DFT results

Q: What does LAK give for InAl$_{5}$SbAs$_{5}$ (space group P3m1)?
A: The median ħω of optical transitions is 4.649 eV.

Task: estimate the optB86b-vdW result for Mg$_{3}$Al$_{2}$P$_{4}$ (space group C2/c).
Answer: median ħω of optical transitions 4.330 eV

Q: What does HSE06 give for MgLi$_{2}$SiS$_{4}$ (space group I$\bar{4}$2m)?
A: The median ħω of optical transitions is 8.212 eV.

Q: What does RS-DDH give for Al$_{5}$P$_{2}$As$_{3}$ (space group I$\bar{4}$m2) (1 GPa)?
A: The median ħω of optical transitions is 5.581 eV.

Q: What does HLE17 give for NaGaTe2 (space group P-4m2, tetragonal) (-0.5% (001) biaxial strain)?
A: The median ħω of optical transitions is 4.824 eV.

Task: estimate the SCAN result for magnesium metasilicate post-perovskite (space group Cmcm).
Answer: median ħω of optical transitions 14.44 eV

Task: estimate the r2SCAN result for Zn$_{5}$OTe$_{4}$ (space group I$\bar{4}$).
Answer: median ħω of optical transitions 4.646 eV

Task: estimate the PBEsol result for Al$_{6}$NP$_{4}$As (space group P3m1).
Answer: median ħω of optical transitions 4.699 eV

Q: What does B3PW91 give for CaZnCdSeO6 (space group R3) (on the lattice of CaZnCdTeO6)?
A: The median ħω of optical transitions is 10.40 eV.

Task: estimate the PBEsol result for Cs$_{6}$BiSbTe$_{6}$ (space group R3m).
Answer: median ħω of optical transitions 4.038 eV

Q: What does WC give for lithium hydroselenide (space group Cc)?
A: The median ħω of optical transitions is 6.690 eV.

Task: estimate the HSE06+BSE result for Li$_{9}$NSe$_{3}$ (space group Pm$\bar{3}$m).
Answer: median ħω of optical transitions 5.499 eV

Q: What does PBEsol give for Sb2O3 (space group P63mc) (at 12 GPa)?
A: The median ħω of optical transitions is 4.376 eV.

Q: What does r2SCAN give for Ga$_{2}$Al$_{3}$P$_{5}$ (space group Cm) (uniaxial strain ε = -1.5% along [100])?
A: The median ħω of optical transitions is 5.134 eV, the E(ε) − E(0) is 2.422 meV atom⁻¹ and the applied uniaxial stress (σ > 0 for tension) is -2.467 GPa.

Task: estimate the mBJ result for KCO2H (space group Cmcm) (+2% biaxial strain in the (100) plane).
Answer: median ħω of optical transitions 16.75 eV

Task: estimate the r2SCAN result for CuBSSe (space group Cc) (+0.8% biaxial strain in the (100) plane).
Answer: median ħω of optical transitions 5.398 eV, E(ε) − E(0) 1.293 meV atom⁻¹ and mean biaxial stress (tension positive) 1.807 GPa

Q: What does rev-vdW-DF2 give for 4H-stannic sulfide?
A: The median ħω of optical transitions is 4.825 eV.

Task: estimate the mBJ result for tetrafluorogermane (space group I$\bar{4}$3m) (2 GPa).
Answer: median ħω of optical transitions 17.65 eV

Task: estimate the mBEEF result for KTlC2O6 (space group R-3).
Answer: median ħω of optical transitions 8.130 eV

Task: estimate the HSE06+BSE result for Zn$_{3}$Se$_{2}$Te (space group I$\bar{4}$m2) (uniaxial strain ε = +3% along [100]).
Answer: median ħω of optical transitions 4.733 eV

Q: What does r2SCAN+D4 give for PICl$_{6}$ (space group P$\bar{4}$2$_{1}$m) (8 GPa)?
A: The median ħω of optical transitions is 7.759 eV.

Q: What does r2SCAN give for K$_{2}$AuAgTe$_{2}$ (space group C2/m)?
A: The median ħω of optical transitions is 4.296 eV.

Q: What does r2SCAN+rVV10 give for 2H-WTe2 (space group P63/mmc)?
A: The median ħω of optical transitions is 3.620 eV.

Task: estimate the r2SCAN result for Cs$_{2}$LiRhF$_{6}$ (space group Fm$\bar{3}$m).
Answer: median ħω of optical transitions 12.85 eV